Within DFT-r2SCAN, Al2Ca3Pd2 (Pbcm) is found to have an E_f of -0.7 eV per atom.
CaSbY (I4/mmm) was studied in r2SCAN+rVV10, where its E_f equals -1.0 eV per atom.
C2Nb3 (P-3m1) was studied in DFT-r2SCAN, where its E_f equals -0.6 eV per atom.
In experiments on Bi2O3 (P21/c), the formation enthalpy is -573.9 kJ/mol, or -1.19 eV/atom. Bi2O3 (bismuth(III) oxide) (P1) was studied in DFT-r2SCAN, where its E_f equals -1.2 eV per atom.
Ag4Cu2F9 (C2/c) was studied in r2SCAN+U, where its E_f equals -1.4 eV per atom.
Within DFT-r2SCAN, Al2Au2Pd (Cmc21) is found to have an E_f of -0.5 eV per atom.
Within DFT-r2SCAN, Al3Hf4N3Ti2 (C2/c) is found to have an E_f of -1.2 eV per atom.
IrPdScZr (F-43m) was studied in DFT-r2SCAN, where its E_f equals -0.9 eV per atom.
B3CoCr3 (Cmcm) was studied in DFT-r2SCAN, where its E_f equals -0.3 eV per atom.
Pd2Si4Sr3 (C2/m) was studied in DFT-r2SCAN, where its E_f equals -0.7 eV per atom.
MgSc2Zr (P4/mmm) was studied in DFT-r2SCAN, where its E_f equals 0.0 eV per atom.
AgLa3Pd8 (R3m) was studied in DFT-r2SCAN, where its E_f equals -0.7 eV per atom.
F4Rb2Sr (Pbca) was studied in DFT-r2SCAN, where its E_f equals -3.4 eV per atom.
Within DFT-r2SCAN, Co2MgSc6 (Immm) is found to have an E_f of -0.1 eV per atom.
Bi6La2Sn (C2/m) was studied in r2SCAN+rVV10, where its E_f equals -0.5 eV per atom.
K2PuSnBr8 (P2/m) was studied in r2SCAN+U, where its E_f equals -1.5 eV per atom.